According to DD-PBE0 on HSE06 geometries, Sn on Si's site next to interstitial C in diamond cubic Si in Fd-3m (charge +1, spin 1/2, about Cs symmetry, nucleus: Si with 1 C at 1.78 Å and 3 Si at 2.31 to 2.65 Å, 1.78 Å from the atom with the most spin) (remark: sensitive to the k-mesh) has a Voronoi spin population of the atom of 0.012 electrons.
At the r²SCAN level, an N dangling bond (backed by two Si) with added H near the interface of Si3N4 on Si(001) (1.4 Å into the amorphous Si3N4 from interface 2) (remark: one site in one model; shallow levels aren't counted; a lower structure may be missing) shows a q for all EF within the Si band gap of 0.00 e.
At the transition-state theory on HSE06-D3(BJ)//r2SCAN+rVV10 level, HfCl4 adsorbed on a full inhibitor layer of tris(dimethylamino)(methyl)silane (bound by SiMe(NMe2)3 + H* → SiC5H15N2* + C2H7N; 1.4 per nm²) on a-SiO2 (4.1 OH/nm²) (1.45 nm² surface unit cell, gas-phase pressure of 10 Pa) (remark: not checked against measurements; one patch of a glass that a learned potential made; the slab has a lower form; with estimated vibrations) shows a log10(θ) at adsorption-desorption equilibrium for the intact molecule, 250 °C, reactions ignored of -5.1.
At the ωB97M(2)//PBE0-D3(BJ) level, the gas-phase reaction MoOCl3 + SiH4 → Mo(O)HCl2 + SiH3Cl (remark: not checked against measurements) shows a ΔH‡ (298 K), one step, relative to separated reactants of 53.1 kJ mol⁻¹.
According to HSE06 ΔSCF, a Si atom (bonded to 4 O at 1.61 to 1.64 Å; 5.7 Å into the amorphous SiO2 from the interface at the N face (000-1) of Al0.25Ga0.75N) in a stack of polar-oriented Al0.25Ga0.75N with SiO2 overlayers (remark: atoms' shifts narrowly missed their lab check; one small model of the interface; the frozen core made Si's shifts 12% too large in test molecules) has a Si 2p BE shift (reference: mean peak position inside the amorphous SiO2 film) of 0.27 eV.
At the r2SCAN+rVV10 level, the noncentrosymmetric orthorhombic Pca2₁ polymorph of ZrO2 ((011) layer biaxially strained by +3%) shows an effective coordination number around Zr of 6.4, an average bond length of Zr of 2.154 Å, an effective coordination number around O of 3.3 and an average bond length of O of 2.154 Å.
According to ωB97X-D3(BJ), gaseous AsF⁺ (doublet, cation of: arsenic monofluoride) has a zero point energy (ZPE) of 0.053 eV and a harmonic wave number ν̃_harm of 852 1/cm.
According to r2SCAN on HSE06 geometries, a Ti-on-Si substitution adjacent to a vacancy on the N sublattice in β-silicon nitride (charge -2, spin 1/2, on the N site with 3 Si at a mean 1.74 Å, about Cs symmetry, nucleus: Ti with 3 N at 2.00 to 2.02 Å, part of the defect and with the most spin) (remark: not checked against measurements) has a CQ(⁴⁷Ti) of 46.7 MHz.